| compound | symmetry | system | method | result | lab value |
|---|---|---|---|---|---|
| KTaO3 | Pm-3m | (310) surface | r²SCAN | γ_surf 1.06 J m⁻² | - |
| monoclinic In2S3 | Cm | - | HSE | theoretical Eg^dir 2.43 eV | In2S3 (β, I41/amd): smallest direct gap = 2.0 eV (300 K, optical) |